Computed values

Sn3S4Te2 (P3m1) by r²SCAN+rVV10 -> theoretical band gap 0.00 eV
ordered MgAl0.5In0.5 (P2/m) by r2SCAN -> volume 21.3 Å³ per atom
TiSnS4 (Imma), (110) face, 10.2 Å thick film by PBE -> surface energy 0.22 J/m²
TiSnSe4 (P2/m) by LDA (VWN) -> density of states within about 0.2 eV of the Fermi level 0.313 states/eV per atom
Li3Mo2AlO6 (C2/m), (100) face, 4.5 Å thick film by LDA -> density of states within about 0.2 eV of the Fermi level 0.713 states/eV per atom
D0a NbNi3, (100) face, 6.3 Å thick film by PBEsol -> surface energy 2.45 J/m²
IrNi2Cu2Al5 (Cm) by PBEsol -> lattice constant a 11.78 Å, lattice constant b 4.054 Å, lattice constant c 6.805 Å, density 6.990 g/cm³, mean distance to the nearest neighbour 2.444 Å, β of the conventional cell 123.3 °
GaAlSbBi, (11-20) film, about 9 Å thick (on the ordered crystal's own axes), with As for the outermost Bi by PBE -> ionization potential 4.70 eV
NaLaHfZrO6 (Cm) by PBE -> hole mass (harmonic mean over directions) 1.936 m_e
orthorhombic MgSiN2 (Pna21), (010) surface, 6.5 Å film by PBE0@PBE -> electron affinity 2.03 eV
ZrSiC2 (R3m) by LDA (remark: doubtful: it includes the strain energy of another functional's geometry) -> formation energy 0.05 eV per atom
ordered PdGe0.125Si0.875 (Pm) by PET-MAD-S 1.6 (machine-learned potential) -> formation energy -0.49 eV per atom